DFT results

Q: What does r²SCAN+rVV10 give for a (001)-oriented surface of tetragonal Ca$_3$MgTe$_4$ [P4/mmm] (CaTe-terminated, with CaTe and CaTe beneath, from the bulk band edges)?
A: The electron affinity is 2.76 eV.

Task: estimate the DFT-HSE06 result for a (010)-oriented surface of orthorhombic ZnSeO$_3$ (zinc selenite) [Pbca] (O-terminated, with ZnO beneath, from the bulk band edges).
Answer: electron affinity 2.01 eV

Q: What does DFT-HSE06 give for a (100)-oriented surface of monoclinic Ba$_2$P$_7$Br [P2$_1$/m] (Ba-terminated, with Br beneath, from the bulk band edges)?
A: The electron affinity is 2.02 eV.

Task: estimate the r²SCAN+U result for a (001)-oriented surface of orthorhombic yttrium chromite (O-terminated, with 2 O and Y beneath, from the bulk band edges).
Answer: electron affinity 1.88 eV

Task: estimate the DFT-HSE06 result for a (10$\bar{1}$0)-oriented surface of trigonal ordered Mg$_{0.5}$Cd$_{0.5}$Te [P3m1] (MgTe-terminated, with CdTe beneath, from the bulk band edges).
Answer: electron affinity 3.76 eV

Task: estimate the DFT-HSE06 result for the (001) surface of AgBiF4 [P4/mmm] (ending in half a plane of Ag over 2 F, from the bulk band edges).
Answer: electron affinity 2.14 eV

Task: estimate the DFT-r2SCAN result for a (10$\bar{1}$0)-oriented surface of hexagonal Ba$_5$Ru$_2$O$_{10}$ [P6$_3$/mmc] (terminated by a half layer of Ba$_4$O$_2$, with 2 O beneath, from the bulk band edges).
Answer: electron affinity 1.96 eV

Q: What does DFT-HSE06 give for a (1$\bar{1}$1)-oriented surface of triclinic C$_{16}$H$_{12}$NiO$_{12}$ [P$\bar{1}$] (terminated by H$_2$O (out of H$_2$O$_2$), with a half layer of H, O (out of H$_2$O$_2$) and H$_2$O beneath, from the bulk band edges)?
A: The electron affinity is 3.64 eV.

Task: estimate the DFT-HSE06 result for a (101)-oriented surface of tetragonal CdBeO$_2$ [I$\bar{4}$2d] (terminated by a half layer of O, with Cd beneath, from the bulk band edges).
Answer: electron affinity 3.28 eV

Task: estimate the DFT-r2SCAN result for a (10$\bar{1}$4)-oriented surface of rhombohedral CsMgH$_3$ [R$\bar{3}$m] (terminated by a half layer of Mg$_2$H$_2$, with 2 H beneath, from the bulk band edges).
Answer: electron affinity 1.72 eV

Q: What does DFT-r2SCAN give for the (100) surface of Co3S4 [Fd-3m] (ending in half a plane of Co over 2 S, from the bulk band edges)?
A: The electron affinity is 5.30 eV.

Task: estimate the r²SCAN+U result for the (11-20) surface of MgMnGa2O6 [R3] (ending in O over O, O and MgMnGa2, from the bulk band edges).
Answer: electron affinity 4.97 eV

Q: What does r²SCAN+rVV10 give for a (101)-oriented surface of monoclinic B$_2$S$_3$ (boron sulfide) [P2$_1$/c] (terminated by S (out of BS), with B (out of BS), S, BS, B$_4$S$_6$, BS, S, BS, BS and S beneath, from the bulk band edges)?
A: The electron affinity is 4.25 eV.

Task: estimate the DFT-HSE06 result for a (0001)-oriented surface of rhombohedral ScTiO$_3$ [R$\bar{3}$] (Sc-terminated, with 3 O beneath, from the bulk band edges).
Answer: electron affinity 3.93 eV

Q: What does DFT-HSE06 give for a (110)-oriented surface of orthorhombic Ba$_2$CuF$_6$ [Cmce] (F-terminated, with Ba beneath, from the bulk band edges)?
A: The electron affinity is 2.18 eV.

Task: estimate the r²SCAN+rVV10 result for a (010)-oriented surface of monoclinic C$_{16}$H$_{14}$CaN$_2$O$_4$ [C2/c] (terminated by 2 H, with 2 H and C$_2$N$_2$ beneath, from the bulk band edges).
Answer: electron affinity 2.96 eV

Task: estimate the DFT-HSE06 result for the (010) face of CuB₄O₇ [#63] (O termination above 2 B (out of B₂O₄), Cu, 4 O (out of B₂O₄) and 2 O, from the bulk band edges).
Answer: electron affinity 3.29 eV

Q: What does r²SCAN+rVV10 give for a (211)-oriented surface of cubic Nd$_3$Au$_3$Bi$_4$ [I$\bar{4}$3d] (Bi-terminated, with Nd beneath, from the bulk band edges) (remark: 4f levels left out)?
A: The electron affinity is 3.68 eV.

Q: What does DFT-HSE06 give for a (001)-oriented surface of tetragonal Ca$_4$Bi$_2$O [I4/mmm] (Ca-terminated, with Bi beneath, from the bulk band edges)?
A: The electron affinity is 2.58 eV.

Q: What does r²SCAN+U give for a (010)-oriented surface of monoclinic RbFeP$_2$O$_7$ (rubidium iron pyrophosphate) [P2$_1$/c] (terminated by a half layer of O, with O, O, O, FePO, P, Rb, O, O, O, O, Rb, P, FePO, O, O, O and 2 O beneath, from the bulk band edges)?
A: The electron affinity is 5.05 eV.

Task: estimate the DFT-HSE06 result for a (210)-oriented surface of orthorhombic KPO$_2$F$_2$ (potassium difluorophosphate) [Pnma] (F-terminated, with OF beneath, from the bulk band edges).
Answer: electron affinity 1.22 eV

Task: estimate the DFT-HSE06 result for a (001)-oriented surface of lisiguangite (BiCuPtS$_3$) (Cu-terminated, with 2 S beneath, from the bulk band edges).
Answer: electron affinity 4.26 eV

Q: What does DFT-HSE06 give for the (10-11) surface of Ba7Sn(BO3)6 [R-3] (ending in Ba over 2 O, from the bulk band edges)?
A: The electron affinity is -0.45 eV.

Task: estimate the r²SCAN+rVV10 result for a (10$\bar{1}$1)-oriented surface of rhombohedral Ba$_2$NCl [R$\bar{3}$m] (terminated by a half layer of Cl, with Ba beneath, from the bulk band edges).
Answer: electron affinity 1.42 eV